Within DFT (PBEsol), Sn at the Σ3 (111)[1-10] symmetric tilt grain boundary in fcc Ir (one solute atom per 0.77 nm²) (remark: the same calculation in r2SCAN missed its lab check) is found to have a segregation energy from a substitutional site in bulk Ir (negative if bound) (most stable site) of -0.12 eV. Ta at the Ir(111)/α-quartz SiO2(0001) coincidence interface with O-terminated SiO2 (one solute atom per 0.83 nm², matched at 13:4 surface cells, rotated by 13.9°, SiO2 strained by -0.4% and -0.4%) was studied in DFT (r2SCAN) (remark: not checked against measurements; an idealized interface, with no sites tried inside the SiO2; the partner has distorted; may depend strongly on the coverage), where its segregation energy from a substitutional site in bulk Ir (negative if bound) (most stable site) equals -2.46 eV. Mn segregated to the coincidence interface between Ir(111) and N-terminated wurtzite AlN(000-1) (one solute atom per 0.77 nm², matched at 4:3 surface cells, rotated by 30°, AlN strained by 1% and 1%) was studied in DFT (PBEsol) (remark: not checked against measurements; an idealized interface, with no sites tried inside the AlN), where its segregation energy from a substitutional site in bulk Ir (negative if bound) (most stable site) equals -0.21 eV. P at the Ir(111)/α-Al2O3(0001) coincidence interface with Al-terminated α-Al2O3 (substituting on the most open Ir site, one solute atom per 0.77 nm², matched at 3:1 surface cells, rotated by 30°, Al2O3 strained by -1.1% and -1.1%) was studied in DFT (r2SCAN) (remark: not checked against measurements; an idealized interface, with no sites tried inside the Al2O3; the cell's two interfaces act on each other across the thin layer), where its segregation energy from a substitutional site in bulk Ir (negative if bound) equals -1.27 eV.